r²SCAN predicts that hexagonal dizirconium silicide (Zr2Si) [P-62m, no. 189] has a PDOS(EF) of zirconium 4d orbitals per eV per atom of Zr of 0.70 and a PDOS(EF) of silicon 3p orbitals per eV per atom of Si of 0.13.
r²SCAN gives monoclinic RhCr3P4 [Pm, no. 6] an elastic constant C44 of 69.5 GPa, an elastic constant C55 of 123 GPa, an elastic constant C66 of 106 GPa, an elastic constant C15 of 9.9 GPa, an elastic constant C25 of 1.4 GPa and an elastic constant C35 of 2.0 GPa.
r²SCAN gives tetragonal vanadium-gallium (V3Ga) [P4/mmm, no. 123] an average QTAIM atomic volume of V of 12.7 Å^3 and an average QTAIM atomic volume of Ga of 17.2 Å^3.
r²SCAN+rVV10 predicts that Rb4NaCuO2Se [P4/mmm] has a Rb 4p orbital occupancy per atom of 6.0, an occupied Rb 4p band center relative to the valence band maximum of -11.43 eV, a Cu 3d orbital occupancy per atom of 9.5, an occupied Cu 3d band center relative to the valence band maximum of -1.88 eV, an O 2p orbital occupancy per atom of 5.3 and an occupied O 2p band center relative to the valence band maximum of -2.21 eV.
r²SCAN gives monoclinic HfSrSiO5 [C2/c, no. 15] an elastic constant C11 of 193 GPa, an elastic constant C12 of 71.2 GPa, an elastic constant C13 of 61.0 GPa, an elastic constant C22 of 319 GPa, an elastic constant C23 of 90.2 GPa and an elastic constant C33 of 208 GPa.
r²SCAN gives orthorhombic magnesium scandium sulfide (MgSc2S4) [Pnma, no. 62] an average QTAIM atomic volume of Mg of 6.2 Å^3, an average QTAIM atomic volume of Sc of 10.3 Å^3 and an average QTAIM atomic volume of S of 30.6 Å^3.
r²SCAN gives monoclinic RuNdBa2O6 [C2/m, no. 12] a total magnetic moment μ_tot excluding 4f electrons of 0.00 μB per formula unit.
r²SCAN predicts that tetragonal AlZnCu2La [I-4m2, no. 119] has a resistivity–mean free path product along the worst axis of 14.7 ×10⁻¹⁶ Ω m².
r²SCAN gives Pd6AuGa2 [Fmmm] an average QTAIM atomic volume of Pd of 16.0 Å^3, an average QTAIM atomic volume of Au of 16.8 Å^3 and an average QTAIM atomic volume of Ga of 11.3 Å^3.
r²SCAN gives orthorhombic Al4IrRhSc2 [Amm2, no. 38] an Im ε_inter at ħω = 0.5 eV of 50, an Im ε_inter at ħω = 0.75 eV of 42, an Im ε_inter at ħω = 1 eV of 31, an Im ε_inter at ħω = 1.25 eV of 28, an Im ε_inter at ħω = 1.5 eV of 24 and an Im ε_inter at ħω = 2 eV of 15.
r²SCAN predicts that orthorhombic Mn2CrB4 [Immm, no. 71] has a Cr atomic magnetic moment μ(Cr) of -1.20 Bohr magnetons and a Mn atomic magnetic moment μ(Mn) of 2.33 Bohr magnetons.
r²SCAN gives monoclinic Pd2Yb5 [C2/c, no. 15] a PDOS(EF) of ytterbium 5d orbitals per eV per atom of Yb of 0.39, a PDOS(EF) of ytterbium 4f orbitals per eV per atom of Yb of 0.65 and a PDOS(EF) of palladium 4d orbitals per eV per atom of Pd of 0.097.
r²SCAN predicts that tetragonal Al2Rh4TiSc [P4/mmm, no. 123] has a ħω_p of 3.63 eV, an rms electron group velocity at EF of 3.93 ×10⁵ m/s, a ρλ of 15.6 ×10⁻¹⁶ Ω m², a ħω_p,min of 3.58 eV, a highest plasma frequency ωp in any direction of 3.66 eV and a ρ0λ along the best axis of 14.8 ×10⁻¹⁶ Ω m².
r²SCAN+rVV10 gives rhombohedral Sr4S3 [R-3m, no. 166] a nearest-neighbour bond length d(Sr–S) of 3.00 angstrom.
r²SCAN predicts that LiErW2O8 [P2/c] has an effective mass of electrons along the crystallographic b axis of 3.3 m_e, an electron effective mass at 10° from the a axis of 4.9 m_e and an electron effective mass at 10° from the normal to the ab plane of 12 m_e.
r²SCAN+rVV10 predicts that monoclinic C6H4Cl2N2O2 [P21/c, no. 14] has a C 2p orbital occupancy per atom of 2.6, an occupied C 2p band center relative to the valence band maximum of -5.48 eV, a H 1s orbital occupancy per atom of 0.6, an occupied H 1s band center relative to the valence band maximum of -7.03 eV, an O 2p orbital occupancy per atom of 4.4 and an occupied O 2p band center relative to the valence band maximum of -3.95 eV.
r²SCAN gives tetragonal Pt9Pd2Cr [P4/mmm, no. 123] an elastic constant C11 of 319 GPa, an elastic constant C12 of 211 GPa, an elastic constant C13 of 206 GPa, an elastic constant C33 of 322 GPa, an elastic constant C44 of 82.0 GPa and an elastic constant C66 of 93.7 GPa.
r²SCAN gives LiIrTeO6 [P-31c] an electronic density of states at the Fermi level N(EF) of 0.19 per eV per atom.
r²SCAN+rVV10 gives monoclinic P2H [C2/m, no. 12] an elastic constant C44 of 11.3 GPa, an elastic constant C55 of 9.7 GPa, an elastic constant C66 of 10.3 GPa, an elastic constant C15 of 1.9 GPa, an elastic constant C25 of 3.9 GPa and an elastic constant C35 of -1.1 GPa.
r²SCAN predicts that θ-Ga2Cu has a modulus of rigidity of 47.7 GPa, a tensile modulus of 123 GPa, a Poisson's coefficient ν of 0.29, a calculated density of 7.40 g/cc, a bulk modulus of elasticity of 94.3 GPa and a universal anisotropy index A^U of 0.54.
r²SCAN predicts that trigonal CuNiCo [P3m1, no. 156] has an electronic density of states at the Fermi level N(EF) of 0.69 per eV per atom.
r²SCAN gives orthorhombic Sn4Ca4Ba3 [Immm, no. 71] a V/N of 36.7 Å^3/atom.
r²SCAN predicts that orthorhombic Ga4RhCoY2 [Amm2, no. 38] has an average QTAIM atomic volume of Y of 15.3 Å^3, an average QTAIM atomic volume of Co of 16.5 Å^3, an average QTAIM atomic volume of Rh of 21.4 Å^3 and an average QTAIM atomic volume of Ga of 18.3 Å^3.
r²SCAN predicts that tetragonal In4Pd3Ir [P4/mmm, no. 123] has an elastic constant C11 of 196 GPa, an elastic constant C12 of 115 GPa, an elastic constant C13 of 138 GPa, an elastic constant C33 of 161 GPa, an elastic constant C44 of 66.0 GPa and an elastic constant C66 of 58.3 GPa.